r2SCAN predicts that Si on Ti's site in Ti2AlC (P63/mmc) (remark: not checked against measurements) has a dissolution energy of Si with elemental bulk Si and Ti as reference states of 2.99 eV.